- α-cristobalite SiO2(101) with 4.9 single silanols per nm², band of the bend of OH bonded to Si (mixed with the Si-O stretch of OH bonded to Si; motion of the slab's own bonds; 2 modes per cell) at the reacting site before the step O-H* + SiMe2(NMe2)2 → O-SiMe2(NMe2)* + HNMe2, 1.6 nm² cell: DFT-PBEsol (remark: such values missed their lab check in r2SCAN+rVV10) intensity-weighted average harmonic wavenumber 991 cm^-1